Computed values

Crystal, Space group, System, Functional, Result
Al2ScPd2, "C2/m, #12", lattice fixed to that of Mg2ScPd2, PBEsol+DMFT, largest lasting magnetic moment of any d shell in the paramagnetic regime 0.000 μB; max. instantaneous d moment 0.718 μB; mass enhancement factor 1.008
CoGeSTe, "Cm, #8", -, PBEsol+DMFT, largest lasting magnetic moment of any d shell in the paramagnetic regime 0.423 μB; max. instantaneous d moment 1.459 μB; mass enhancement factor 1.417
Ir2Ni2GeSi, "P4mm, #99", -, PBEsol+DMFT, largest lasting magnetic moment of any d shell in the paramagnetic regime 0.100 μB; max. instantaneous d moment 0.989 μB; mass enhancement factor 1.165
YNiB2, "Amm2, #38", at 4 GPa, PBEsol+DMFT, largest lasting magnetic moment of any d shell in the paramagnetic regime 0.067 μB; max. instantaneous d moment 1.073 μB; mass enhancement factor 1.092
HfRuRhAl, F-43m, -, PBEsol+DMFT, largest lasting magnetic moment of any d shell in the paramagnetic regime 0.027 μB; max. instantaneous d moment 1.407 μB; mass enhancement factor 1.094
MgCu2Zn2O5, "R3m, #160", lattice fixed to that of MgCd2Zn2O5, PBEsol+DMFT, largest lasting magnetic moment of any d shell in the paramagnetic regime 0.963 μB; max. instantaneous d moment 0.984 μB
CaRh3Ga2, P6/mmm, -, PBEsol+DMFT, largest lasting magnetic moment of any d shell in the paramagnetic regime 0.066 μB; max. instantaneous d moment 1.140 μB; mass enhancement factor 1.122
TiAg5, "P4/mmm, #123", -, PBEsol+DMFT, largest lasting magnetic moment of any d shell in the paramagnetic regime 0.578 μB; max. instantaneous d moment 1.766 μB; mass enhancement factor 1.333
TiRhAg2Al8, P422, on the lattice of TiRhCu2Al8, PBEsol+DMFT, largest lasting magnetic moment of any d shell in the paramagnetic regime 0.298 μB; max. instantaneous d moment 1.677 μB; mass enhancement factor 1.093
V8N, "Fm-3m, #225", -, PBEsol+DMFT, largest lasting magnetic moment of any d shell in the paramagnetic regime 0.459 μB; max. instantaneous d moment 1.999 μB; mass enhancement factor 1.430
MoAl, "Cm, #8", -, PBEsol+DMFT, largest lasting magnetic moment of any d shell in the paramagnetic regime 0.152 μB; max. instantaneous d moment 1.764 μB; mass enhancement factor 1.114
Ta3MoSiP3, "Amm2, #38", -, PBEsol+DMFT, largest lasting magnetic moment of any d shell in the paramagnetic regime 0.040 μB; max. instantaneous d moment 1.732 μB; mass enhancement factor 1.023
Mo2Si3C5, "R3m, #160", +1% isotropic strain within the (0001) plane, PBEsol+DMFT, largest lasting magnetic moment of any d shell in the paramagnetic regime 0.246 μB; max. instantaneous d moment 1.745 μB; mass enhancement factor 1.190
Sc4HfTiIn6, I4/mmm, "+2.25% biaxial strain in the (001) plane, other dimensions held", PBEsol+DMFT, largest lasting magnetic moment of any d shell in the paramagnetic regime 0.564 μB; max. instantaneous d moment 1.701 μB; mass enhancement factor 1.106
CoZnSn2O6, R3, -, PBEsol+DMFT, largest lasting magnetic moment of any d shell in the paramagnetic regime 2.887 μB; max. instantaneous d moment 2.908 μB
Mo2Si, P-3m1, -, PBEsol+DMFT, largest lasting magnetic moment of any d shell in the paramagnetic regime 0.036 μB; max. instantaneous d moment 1.723 μB; mass enhancement factor 1.096